Computed values

Formula, Symmetry, Case, Functional, Remark, Result
Rb2Na2Li2SbP, Pm, -, B1WC, -, calculated minimum direct band gap 1.528 eV; median ħω of optical transitions 3.583 eV
ScZrP2, R-3m, -1.2% uniaxial strain along [0001], SG4, -, calculated energy gap 0.00 eV
CuNb, Pm3̄m, on the lattice of CuHf, PBEsol, without LO-TO splitting, highest Γ-point phonon frequency 120 cm^-1
ScRh₄In₃, Pmmm, "+3% uniaxial strain along [010], other dimensions held", r2SCAN, -, density of states within about 0.2 eV of the Fermi energy 0.304 states/eV per atom; strain energy per atom 10.51 meV per atom; uniaxial tensile stress (negative in compression) 6.863 GPa
RbLiRhF₆, P312, -, LDA, -, net magnetic moment μ 0.11 Bohr magnetons per atom
Mn7CuN2, P4/mmm, -, HSE12s, -, net magnetic moment μ 2.71 Bohr magnetons per atom
KGa6, Pm-3m, -, LDA, -, formation energy 0.10 eV atom⁻¹
CrMn₂AuN, P4/mmm, -, PBEsol, -, spin polarisation of the electronic states near the Fermi level 16.61 %; max. atomic spin moment m_s 3.041 μB
Sc₂Ti₂CrAl₃, I4̄m2, -, PBEsol, -, formation energy -0.26 eV atom⁻¹
Nb4Ir4Ga2BiSb, I-4, +2.25% shear strain between [110] and [001], HSE06, doubtful, average electron effective mass 0.28 m₀
AlAsSSe3, P1, -, r2SCAN, -, volume per atom 27.1 A^3/atom
C₃₀H₁₈, P2₁/c, at 6 GPa, r2SCAN+D3(BJ), doubtful, directional harmonic mean hole mass ⟨1/m_h*⟩⁻¹ 0.747 m₀
CaHfN₂, Pmmn, -, BLYP, -, formation energy -1.78 eV atom⁻¹
HfZr3O8, I-42m, +0.75% biaxial strain in the (100) plane, HSE06, doubtful: the differences between the cells may be largely numerical noise or rounding, onset of the high-absorption region (α ≥ 10/μm) 5.927 eV; extinction coefficient at 193 nm 0.443
Pt₁₀CuNi, P2/m, -, HSE06, -, net magnetic moment μ 0.21 Bohr magnetons per atom
Rb₃ErV₂O₈, P3̄m1, "+2.4% biaxial strain in the (11-20) plane, other dimensions held", CHGNet 0.3.0 (machine-learned potential), not the ground state, strain energy per atom 5.688 meV per atom; mean in-plane stress (negative in compression) 1.957 GPa